Simulation summary

Compound	Symmetry	Theory	Remark	Energy of mixing from Li4GeO4 and Li4GeS4 in the Cmcm structure [meV/atom]
Li4GeS2O2	Cmcm	SevenNet-0+D3(BJ) (machine-learned potential)	doubtful: the cell and its end members may not have kept one structure	91.56